Simulation summary

Cs₂CuAlI₆ [Fm-3m]; r2SCAN+SOC (remark: doubtful: it includes the strain energy of another functional's geometry); enthalpy of formation -1.11 eV/atom
ZnSnN₂ [P3m1]; GGA-PBEsol; enthalpy of formation 0.04 eV/atom
PtAgRhAl [Pmmm]; SCAN (remark: doubtful: it includes the strain energy of another functional's geometry); enthalpy of formation -0.47 eV/atom
Ge5SSe2Te2 [Imm2]; GGA-PBEsol; enthalpy of formation -0.15 eV/atom
rock-salt SnTe [Fm-3m]; LDA; enthalpy of formation -0.30 eV/atom [experimental value: formation enthalpy -61.3 kJ/mol (298 K)]
ZrWTe₈ [P422]; GGA-PBE (remark: doubtful: it includes the strain energy of another functional's geometry); enthalpy of formation -0.25 eV/atom
Si₃CGe₂ [I-4m2]; vdW-DF-cx; enthalpy of formation 0.29 eV/atom
HfTiTe6, sheet; rSCAN (remark: doubtful: it includes the strain energy of another functional's geometry); enthalpy of formation -0.61 eV/atom